DFT results

crystal; symmetry; system; method; remark; solute-vacancy binding energy (positive if they attract) [eV]
cubic ruthenium monosilicide; Pm-3m; sodium diffusion by exchange with a vacancy, occupying the Ru lattice site, associated with a missing Ru atom; r²SCAN; not checked against measurements; 0.26